DFT results

## Bi4HgS2I2 (space group #12)
HSE results
calculated E_g^dir: 1.48 eV

## Sc2NbMoC4 (space group #166)
GGA-PBEsol results
ω_log: 23.5 meV
defect-free London length λ_L: 86 nm
clean-limit coherence length: 25 nm
spread of SC gap Δ(k) over the FS: 53 %
electron–phonon coupling constant times mean square phonon energy: 1283 meV²

## Cu2BeI4 (space group #121)
r²SCAN+rVV10 results
magnetic moment per atom: 0.00 μB/atom

## RbLuHfO4 (space group P2/m)
r²SCAN results
calculated E_g^dir: 4.54 eV